{"compound": "rutile SnO2", "system": "In atom occupying a Sn lattice site next to an In atom occupying a Sn lattice site, charge 0, spin 1, about Cs symmetry, nucleus: Sn with 6 O at 2.05 to 2.08 Å, 7.4 Å from the atom with the most spin, mean of 2 alike", "method": "HSE", "remark": "the isotropic part lacks core polarization", "A(¹¹⁹Sn) principal value (smallest in magnitude) [MHz]": 7.97, "¹¹⁹Sn hyperfine A-tensor eigenvalue with the second-largest absolute value [MHz]": 9.34, "tin-119 hyperfine tensor eigenvalue with the largest absolute value [MHz]": 9.45}
{"compound": "monoclinic HfO2", "space_group": "P21/c", "system": "Sn on Hf's site next to Ta on Hf's site, charge 0, spin 1/2, about C1 symmetry, nucleus: Sn with 7 O at 2.05 to 2.44 Å, part of the defect and with the most spin", "method": "HSE", "remark": "this charge is never the stable one; the isotropic part lacks core polarization", "A(¹¹⁹Sn) principal value (smallest in magnitude) [MHz]": -24114, "¹¹⁹Sn hyperfine A-tensor eigenvalue with the second-largest absolute value [MHz]": -24126, "tin-119 hyperfine tensor eigenvalue with the largest absolute value [MHz]": -24300}